Computed values

Task: estimate the r2SCAN+rVV10 result for the band of the in-plane vibration of H bonded to three Ru (the higher in wavenumber of 2 such; one mode per cell) at the reacting site after the step RuCp2 → C10H9Ru* + H* (RuCp2 dissociates at a C-H bond of a ring) on Ru(0001)-(2×2)-O (hcp hollow, 1/4 ML) (simulation cell of 1.0 nm²) (remark: not checked against measurements; the product may have lower forms).
Answer: infrared intensity (per cell, field normal to the surface) 0.1 km/mol